r2SCAN-D4/SMD//B3LYP-D4 with no outer waters run on aqueous equilibrium [TeO(OH)5]⁻ + C2H2O4 ⇌ [TeO(C2O4)(OH)3]⁻ + 2 H2O, ligand, in any protonation state: oxalate (remark: not checked against measurements, and ωB97M-V/SMD's mean absolute error on binding constants is 8.1 log units) finished: log K at 25 °C = 6.6
LAK on r2SCAN geometries run on GaAs (F-43m) with Zn replacing 3.7% of the Ga atoms (8.1×10²⁰ cm⁻³), neutral dopants on a regular lattice, r2SCAN cell of the dopant-free crystal, SOC off (remark: not checked against measurements) finished: doped-to-undoped band velocity ratio at the Fermi surface, corrected for supercell band folding = 0.99, spectral weight of the unfolded band at the Fermi surface = 94 %, proportion of the band's wavefunction weight on Zn sites at E = EF = 3.2 %, band weight on replaced host atom (undoped, at FS) = 1.1 %
TASK run on interstitial O near the interface of HfO2 on Si(001), 3.5 Å into the Si from interface 1, the upper (001) face of Si against HfO2, bonded to 2 Si at charge 0 (remark: one site in one model; shallow levels aren't counted) finished: thermodynamically stable charge state across the entire band gap of Si = 0.00 e
HSE06 ΔSCF on r2SCAN+rVV10 geometries run on (101)-oriented α-cristobalite SiO₂ with a single-silanol surface concentration of 4.9 × 10¹⁴ cm⁻², Cl atom (in Cl4W; bonded to W; Cl-W 2.29 Å; one of 2 alike) of the adsorbed product of the step O-H* + WCl5 → O-WCl4* + HCl, surface coverage 0.61 nm⁻² (remark: its lab check passed, but had no case like this; the product may have lower forms) finished: Cl 2p3/2 XPS binding energy referred to the vacuum level of the surface before adsorption and calibrated to a single measured peak = 204.94 eV
rev-vdW-DF2 run on atomic B on the mixed Al/Rh-terminated RhAl(110) surface finished: net Bader charge of the adsorbate = -0.04 e, ΔWF on adsorption, 1.01 nm² per adsorbate = 0.02 eV, largest harmonic frequency of the adsorbed species = 596 cm⁻¹
HSE run on Si(001) with an overlayer of SiO₂ (model 2), Si atom (bonded to 1 O at 1.65 Å and 3 Si at 2.31 to 2.38 Å; 1.7 Å from the defect's centre; 1.2 Å into the Si from the interface) at an O vacancy with added H (charge -1; 1.1 Å into the Si from the interface) in a stack (remark: one small model of the interface; the passivant doesn't stay bonded at the defect) finished: q_IAO(Si) in the ground state = 0.53 e
TASK run on interstitial H atom in the vicinity of the a-Al₂O₃/a-InGaZn₄O₇ interface, on the a-Al₂O₃ side, 1.5 Å from interface 2, bonds: 1 O at charge +1, 2 In at charge -1 (remark: one site in one model; one charge is only metastable; its depth differs with its charge; the same calculation in HSE06 missed its lab check) finished: thermodynamic charge-state transition energy (+1/-1) measured from the valence band top of amorphous InGaZn₄O₇ = 2.54 eV
r²SCAN run on aluminium nitride (AlN), germanium replacing aluminum (GeAl), charge state -1 (remark: such values missed their lab check) finished: initial-state N 1s BE shift vs. the perfect crystal (avg. of 3 atoms, 2.0 Å from defect center) = -0.32 eV, initial-state N 1s BE shift vs. pristine bulk (one atom, 2.7 Å from defect center) = -1.92 eV, initial-state N 1s BE shift vs. the perfect crystal (avg. of 2 atoms, 4.8 Å from defect center) = -0.96 eV, initial-state N 1s BE shift vs. pristine bulk (one atom, 4.9 Å from defect center) = -0.96 eV
LAK on r2SCAN geometries run on amorphous InGaZnO_x (In/Ga/Zn molar ratio 1/4/1), H atom (of a hydroxyl; nearest O at 0.969 and 2.13 Å; its O has Ga at 1.86 Å (which has 4 O), Zn at 2.02 Å (5 O)) at interstitial H (charge +1; as a hydroxyl; nearest metals Ga at 2.3 Å, Zn at 2.5 Å, Ga at 2.5 Å, Ga at 2.5 Å and Zn at 2.8 Å) (remark: such values missed their lab check, which had only other elements; a learned potential made the glass) finished: ²H QCC (C_Q) = 0.286 MHz, quadrupolar asymmetry parameter ηQ = 0.07
GGA-PBEsol run on the Cu vacancy on fcc Cu(311), in a larger cell of 165 sites, ideal cut (remark: not checked against measurements) finished: formation energy relative to the bulk = 0.32 eV
PW6B95-D3(BJ)//ωB97X-D3(BJ) (ωB97X-V for some structures) run on gas-phase reaction MoOF4 + C6H5OH → Mo(OC6H5)(OH)F4, second reactant: a molecular model of a phenolic hydroxyl; surface modeled: an oxidised carbon mask, or a resist (remark: not checked against measurements) finished: activation enthalpy at 298 K relative to the separated reactants on the singlet surface = 90.2 kJ mol⁻¹
r2SCAN+rVV10 run on amorphous Si₄₄N₆₂H₂₆ (a model of SiN:H at 20 at.% H concentration), one CH4 molecule, one amorphous cell, at its Si6N6 ring bottleneck, nearest atom 0.89 Å from the center in the gas-free matrix, minimum penetrant–matrix distance H–N 1.86 Å (remark: the glass is a bond-switching model) finished: length of the activated jump = 4.0 Å, max net atomic shift over the hop (glass atoms only) = 1.2 Å, single-jump Ea from the less stable side (coarser settings) = 0.52 eV, single-jump Ea from the more stable side (coarser settings) = 3.69 eV
RPBE on r2SCAN geometries run on Ru in Fm-3m, W on Ru's site at the coherent twin boundary on (111) (remark: not checked against measurements; the reference site may not be converged) finished: segregation energy at the site closest to the fault plane (negative = bound) = -0.038 eV, minimum segregation energy among sites near the fault, negative if attractive = -0.040 eV
r2SCAN-D4//ωB97X-D3(BJ) run on the gas-phase dissociative electron attachment e⁻ + IF → I⁻ + F (remark: not checked against measurements) finished: 0 K thermochemical threshold energy = -0.31 eV
HSE run on interstitial O in amorphous Ga2O3, at a site where it rests at charge 0 as a peroxide ion, with O bonded to Ga at 1.93 Å, Ga at 1.95 Å, and O bonded to Ga at 1.93 Å (remark: a learned potential made the glass; not checked against measurements, and a related check on crystals missed; a single hole may be bound too weakly; one site in one model) finished: correlation energy U including structural relaxation = -0.42 eV
LAK with a full core hole on r2SCAN geometries run on low-density amorphous structure of InGaZnO₄ at 5.53 grams per cubic centimetre, O atom (neighbours Ga at 1.84 Å (which has 4 O), In at 2.16 Å (6 O), Zn at 2.19 Å (5 O), In at 2.32 Å (6 O)), defect-free, melt-quenched sample 2, broadened by 1 eV, energy scale aligned to the experimental peak of ZnO (remark: not checked against measurements; a learned potential made the glass) finished: oxygen K-edge photoabsorption cross section at peak 1 of 2 = 0.94 Mb, oxygen K-edge photoabsorption cross section at peak 2 of 2 = 0.94 Mb